PET-OMat-S (machine-learned potential) predicts that a free-standing 2D crystal of Hf$_2$TaNbSe$_8$ has an alloy formation energy referenced to the corresponding HfTaSe$_4$ and HfNbSe$_4$ sheets of -1.156 meV/atom.